First-principles data

SiH2I2_ads → SiH2I_ads + I_ads on silicon-terminated NbSi2(10-12) / harmonic transition-state theory on rev-vdW-DF2 (remark: this method missed its lab check on barriers; it probably has a faster way to split) / log10 of the fraction of gas-phase collisions with the surface that lead to reaction at 300 °C: 0.0
the reaction HBr* → Br* + H* on Mo(110) precovered with 6.2 Br per nm², 1.12 nm² cell / harmonic transition-state theory on r²SCAN+rVV10//rev-vdW-DF2 (remark: the same calculation in rev-vdW-DF2 missed its lab check on clean surfaces' barriers; any barrier to entering the layer is left out; the saddle is mainly another motion than the bond's breaking) / log10(reaction probability per collision from the gas) at 300 °C, site blocking by the layer ignored: 0.0
reaction SiH4* → SiH3* + H* on Si-terminated tetragonal MoSi2(112) precovered with 4.0 N(CH3)2 per nm², 1.24 nm² cell / harmonic transition-state theory on RPBE//rev-vdW-DF2 (remark: the saddle has no imaginary mode on a rigid slab) / log10(reaction probability per collision from the gas) at 300 °C, site blocking by the layer ignored: -18.1
elementary step Si3H8* → SiH3SiH2* + SiH3* on the Ru/Si-terminated (110) surface of RuSi in the CsCl structure type / harmonic transition-state theory on optB88-vdW//rev-vdW-DF2 (remark: the same calculation in rev-vdW-DF2 missed its lab check on barriers; the barrier may be too low, as DFT didn't follow the whole path; it probably has a faster way to split) / log10 of the fraction of gas-phase collisions with the surface that lead to reaction at 300 °C: 0.0
reaction RuCp2* → Ru(cyclo[CCHCHCHCH])(Cp)* + H* on Ru(0001) precovered with 10.1 O per nm², 1.59 nm² cell / harmonic transition-state theory on rev-vdW-DF2 (remark: this method missed its lab check on clean surfaces' barriers; the barrier may be too low, as DFT didn't follow the whole path; any barrier to entering the layer is left out; may be too fast, as any rise to the separated fragments isn't counted) / log10(reaction probability per collision from the gas) at 300 °C, site blocking by the layer ignored: 0.0
reaction Al(CH3CH(CH2)CH3)3* → Al(CH3CH(CH2)CH3)2* + CH3CH(CH2)CH3* on Al-terminated θ-CuAl2(001) precovered with 15.9 Al per nm², 1.83 nm² cell / harmonic transition-state theory on optB88-vdW//rev-vdW-DF2 (remark: the same calculation in rev-vdW-DF2 missed its lab check on clean surfaces' barriers; the surface itself rearranges; no saddle was found on the path; may be too fast, as any rise to the separated fragments isn't counted) / log10 of the fraction of gas-phase collisions with the surface that lead to reaction at 300 °C: 0.0
AlH2F(ads) → AlHF(ads) + H(ads) on the Rh(111) surface / harmonic transition-state theory on r²SCAN+rVV10//rev-vdW-DF2 (remark: the same calculation in rev-vdW-DF2 missed its lab check on barriers; the slab's lower magnetic state isn't used) / log10 of the fraction of gas-phase collisions with the surface that lead to reaction at 300 °C: 0.0
reaction Ir(EtCp)(chd)* → Ir(cyclo[C(CHCH3)CHCHCHCH])(chd)* + H* on Ir(111) precovered with 7.4 O per nm², 1.61 nm² cell, chd: 1,3-cyclohexadiene / harmonic transition-state theory on optB88-vdW//rev-vdW-DF2 (remark: the same calculation in rev-vdW-DF2 missed its lab check on clean surfaces' barriers; the barrier may be too high, as the path starts above the reactants' lowest state; any barrier to entering the layer is left out; may be too fast, as any rise to the separated fragments isn't counted) / log10(reaction probability per collision from the gas) at 300 °C, site blocking by the layer ignored: -2.4
reaction Ni(iPr-amd)2* → Ni(iPr-amd)* + iPr-amd* on Al/Ni-terminated NiAl(110) precovered with 0.6 iPr-amd per nm², 1.64 nm² cell, iPr-amd: N,N'-diisopropylacetamidinate / harmonic transition-state theory on RPBE//rev-vdW-DF2 (remark: the barrier may be far too high, as the top wasn't joined to the reactant; any barrier to entering the layer is left out; no saddle, as the path falls straight to the products; may be too fast, as any rise to the separated fragments isn't counted) / log10(reaction probability per collision from the gas) at 300 °C, site blocking by the layer ignored: -37.8